ZnInGeAs3 (Cm), As vacancy; a hydrogen-like model (on r2SCAN+rVV10's band mass) (remark: a hydrogen-like estimate); HSE06 energy separation between the deepest anion vacancy level and the nearer band edge: 0.05 eV